- trigonal Ti$_6$CoSe$_2$ (P31m), neutral Co-on-Se antisite defect (Co$_{\mathrm{Se}}$), 27-atom cell: r2SCAN+rVV10 near-Fermi-level density of states (DOS, window half-width ≈ 0.4 eV) 0.894 states/eV per atom
- tetragonal Hf$_3$Pd$_5$ (P4/mmm): DFT (PBEsol) near-Fermi-level density of states (DOS, window half-width ≈ 0.4 eV) 0.533 states/eV per atom